First-principles data

α-cristobalite SiO2(101) with 4.9 Q³ silanols/nm², surface O atom (bonded to H and Si, and to Al of the adsorbate; 0.1 Å above the adsorbate-free surface's top heavy atom) beside intact adsorbed AlMe3, adsorbed at a surface density of 0.61 × 10¹⁴ per cm²
functional: r2SCAN on r2SCAN+rVV10 geometries
Bader charge of O (ground state): -1.56 e
Bader charge of O (with the core hole, counting its charge): -1.05 e

clean, dimerized Si0.5Ge0.5(100) with p(2x2) dimer buckling, O atom (in ClMoO2; bonded to Mo, and to Si of the surface) of reacted MoO2Cl2 (split into ClMoO2 (on Ge and Si) and Cl (on Si)), adsorbed at a surface density of 0.82 × 10¹⁴ per cm²
functional: r2SCAN on r2SCAN+rVV10 geometries
remark: one random arrangement of the alloy; other products may be lower; less sure, as electrons probably drifted into a level that the hole pulls down
Bader charge of O (with the core hole, counting its charge): -0.83 e
adsorbate's gain of Bader electrons with the core hole (which overstates the charge transfer): 0.45

clean (0001) face of Al2O3 in the alpha phase, surface O atom (bonded to 5 Al; 2.1 Å below the adsorbate-free surface's top heavy atom; one of 3 alike) beside the adsorbed product of the step SiMe2(NMe2)2 → SiMe2(NMe2)* + NMe2*, adsorbed at a surface density of 0.73 × 10¹⁴ per cm²
functional: r2SCAN on r2SCAN+rVV10 geometries
remark: the product may have lower forms
Bader charge of O (ground state): -1.70 e
Bader charge of O (with the core hole, counting its charge): -0.99 e
range of the initial-state O 1s shifts over the like atoms (highest less lowest): 0.30 eV

wurtzite zinc oxide [P63mc], defect pair of a Ga substitutional on Zn and a Sn substitutional on Zn (GaZn–SnZn), charge +1, atom: O with 1 Ga at 1.84 Å and 2 Zn at 2.00 Å, 1.8 Å from the defect
functional: DFT (r2SCAN)
Bader charge of O (ground state): -1.30 e
change in the Bader charge of O (from the perfect crystal): -0.03 e

IGZO [P2/m], defect pair of a Ga-on-Zn antisite and a Zn vacancy defect (GaZn–VZn), Ga and Zn ordered in rows, charge -1, atom: O with 3 Ga at 1.85 to 2.03 Å, 2.0 Å from the defect
functional: DFT (r2SCAN)
Bader charge of O (ground state): -1.27 e
change in the Bader charge of O (from the perfect crystal): 0.03 e

monoclinic hafnium oxide [P21/c], defect pair of a Hf vacancy defect and a H interstitial (Vac(Hf)–H(i)), charge -3, atom: O with 1 H at 0.99 Å and 2 Hf at 2.07 to 2.15 Å, 1.0 Å from the defect
functional: DFT (r2SCAN)
Bader charge of O (ground state): -1.34 e
change in the Bader charge of O (from the perfect crystal): -0.05 e

HfZrO4 [Pc], Ga on Hf's site next to interstitial H, polar orthorhombic phase, Hf and Zr in alternate (001) planes, charge 0
functional: DFT (r2SCAN)
Bader charge of O (one atom 1.2 Å from the defect's centre): -1.35 e
Bader charge of O (mean over 2 atoms 2.1 Å from the defect's centre): -1.32 e
Bader charge of O (mean over 2 atoms 2.5 Å from the defect's centre): -1.33 e
Bader charge of O (one atom 2.6 Å from the defect's centre): -1.32 e
Bader charge of O (mean over 3 atoms 3.0 Å from the defect's centre): -1.33 e
Bader charge of Hf (one atom 3.2 Å from the defect's centre): 2.65 e

Ru(0001), with a quarter layer of O in hcp hollows (2×2), surface O atom (bonded to 3 Ru, and to Si of the adsorbate; 0.2 Å above the adsorbate-free surface's top heavy atom) beside reacted SiHMe3 (split into C3H9Si (on O) and H (on Ru)), coverage 0.99 per nm²
functional: r2SCAN on r2SCAN+rVV10 geometries
remark: other products may be lower
Bader charge of O (ground state): -1.30 e
Bader charge of O (with the core hole, counting its charge): -0.87 e

Ti3AlC(001)/m-HfO2(001)/Ti3AlC(001) stack, O atom (bonded to 1 Al at 1.87 Å and 2 Hf at 2.02 to 2.21 Å; 1.7 Å into the monoclinic HfO2(001) from the electrode's outer plane) in a stack
functional: DFT (r2SCAN)
remark: one small model of the interface; the stack's own moments are left out
Bader charge of O (ground state): -1.54 e
gain of electrons on the atom with a core hole (in the bands within about 1 eV of the Fermi level): 0.00

hydroxylated (-111) face of monoclinic-phase ZrO2 bearing 4.5 bridging OH groups per square nanometer, surface O atom (bonded to H and 3 Zr; 1.0 Å below the adsorbate-free surface's top heavy atom) beside reacted NF3 (split into NO (with O from the slab, with no bond to the surface) and 3 × F (on Zr)), adsorbed at a surface density of 0.75 × 10¹⁴ per cm²
functional: r2SCAN on r2SCAN+rVV10 geometries
remark: other products may be lower
Bader charge of O (ground state): -1.37 e
Bader charge of O (with the core hole, counting its charge): -0.88 e

β-gallium oxide [C2/m], defect pair of a Si substitutional on Ga and a H interstitial (Si(Ga)–H(i)), q = 0, 4-fold coordinated Ga site, host Ga–O bond lengths 1.84–1.87 Å
functional: DFT (r2SCAN)
Bader charge of O (mean over 3 atoms 1.8 Å from the defect's centre): -1.47 e
Bader charge of Ga (one atom 2.1 Å from the defect's centre): 1.89 e
Bader charge of O (one atom 2.5 Å from the defect's centre): -1.44 e
Bader charge of O (one atom 2.7 Å from the defect's centre): -1.29 e
Bader charge of O (mean over 2 atoms 2.8 Å from the defect's centre): -1.30 e
Bader charge of Ga (mean over 2 atoms 2.9 Å from the defect's centre): 2.00 e

rutile tin dioxide [P42/mnm], Sc substitutional on Sn (ScSn), charge state -1
functional: DFT (r2SCAN)
Bader charge of O (mean over 6 atoms 2.1 Å from the defect's centre): -1.30 e
Bader charge of Sn (mean over 2 atoms 3.2 Å from the defect's centre): 2.57 e
Bader charge of O (mean over 4 atoms 3.6 Å from the defect's centre): -1.29 e
Bader charge of Sn (mean over 3 atoms 3.7 Å from the defect's centre): 2.57 e

bare Rh(111) slab, O atom (bonded to C; O-C 1.19 Å) of intact adsorbed dicobalt hexacarbonyl tert-butylacetylene, adsorbed at a surface density of 1.01 × 10¹⁴ per cm²
functional: r2SCAN on r2SCAN+rVV10 geometries
remark: at best metastable, as a reacted form is lower
Bader charge of O (ground state): -1.16 e
Bader charge of O (with the core hole, counting its charge): -0.77 e
adsorbate's gain of Bader electrons with the core hole (which overstates the charge transfer): 0.88